Calculated properties

r²SCAN+U run on Ba2 F1 Mn1 O3 (space group P4/nmm) finished: Ba RMS displacement per axis at 0 K = 0.036 Å, Mn RMS displacement per axis at 0 K = 0.038 Å, O RMS displacement per axis at 0 K = 0.061 Å, F RMS displacement per axis at 0 K = 0.074 Å
r²SCAN run on F7 Sm1 Zr1 (space group P2_1/c) finished: Sm RMS displacement per axis at 0 K = 0.032 Å, Zr RMS displacement per axis at 0 K = 0.035 Å, F RMS displacement per axis at 0 K = 0.069 Å
r²SCAN+rVV10 run on B1 Rb3 S3 (space group P2_1/c) finished: Rb RMS displacement per axis at 0 K = 0.057 Å, B RMS displacement per axis at 0 K = 0.064 Å, S RMS displacement per axis at 0 K = 0.064 Å
r²SCAN run on alpha-magnesium pyrovanadate (space group P2_1/c) finished: Mg RMS displacement per axis at 0 K = 0.051 Å, V RMS displacement per axis at 0 K = 0.038 Å, O RMS displacement per axis at 0 K = 0.058 Å
r²SCAN run on N1 S3 Y3 (space group Pnma) finished: Y RMS displacement per axis at 0 K = 0.039 Å, N RMS displacement per axis at 0 K = 0.055 Å, S RMS displacement per axis at 0 K = 0.051 Å
r²SCAN run on wurtz-stannite Cu2CdSiSe4 finished: Cu RMS displacement per axis at 0 K = 0.054 Å, Cd RMS displacement per axis at 0 K = 0.047 Å, Si RMS displacement per axis at 0 K = 0.048 Å, Se RMS displacement per axis at 0 K = 0.043 Å
r²SCAN+U run on F5 Fe1 K2 (space group Pnma) finished: K RMS displacement per axis at 0 K = 0.063 Å, Fe RMS displacement per axis at 0 K = 0.042 Å, F RMS displacement per axis at 0 K = 0.072 Å
r²SCAN run on Ir3Si (space group I4/mcm) finished: Ir RMS displacement per axis at 0 K = 0.027 Å, Si RMS displacement per axis at 0 K = 0.048 Å
r²SCAN run on B1 K1 Na2 O3 (space group Pmmn) finished: K RMS displacement per axis at 0 K = 0.063 Å, Na RMS displacement per axis at 0 K = 0.062 Å, B RMS displacement per axis at 0 K = 0.056 Å, O RMS displacement per axis at 0 K = 0.066 Å
r²SCAN+rVV10 run on BaSr2As2 (space group P-3m1) finished: Ba RMS displacement per axis at 0 K = 0.044 Å, Sr RMS displacement per axis at 0 K = 0.047 Å, As RMS displacement per axis at 0 K = 0.047 Å
r²SCAN run on Al1 B2 In1 O6 (space group R-3) finished: In RMS displacement per axis at 0 K = 0.032 Å, Al RMS displacement per axis at 0 K = 0.042 Å, B RMS displacement per axis at 0 K = 0.049 Å, O RMS displacement per axis at 0 K = 0.051 Å
r²SCAN run on Be1 Cu2 Ge1 S4 (space group I-42m) finished: Cu RMS displacement per axis at 0 K = 0.051 Å, Be RMS displacement per axis at 0 K = 0.070 Å, Ge RMS displacement per axis at 0 K = 0.040 Å, S RMS displacement per axis at 0 K = 0.048 Å
r²SCAN run on Ca3 Fe1 N3 (space group P6_3/m) finished: Ca RMS displacement per axis at 0 K = 0.048 Å, Fe RMS displacement per axis at 0 K = 0.039 Å, N RMS displacement per axis at 0 K = 0.060 Å
r²SCAN run on gallium nitride (GaN) finished: Ga RMS displacement per axis at 0 K = 0.035 Å, N RMS displacement per axis at 0 K = 0.048 Å
r²SCAN+rVV10 run on Ba3OSe2 (space group C2/c) finished: Ba RMS displacement per axis at 0 K = 0.044 Å, O RMS displacement per axis at 0 K = 0.064 Å, Se RMS displacement per axis at 0 K = 0.050 Å
r²SCAN+U run on O3-potassium chromite finished: K RMS displacement per axis at 0 K = 0.051 Å, Cr RMS displacement per axis at 0 K = 0.036 Å, O RMS displacement per axis at 0 K = 0.052 Å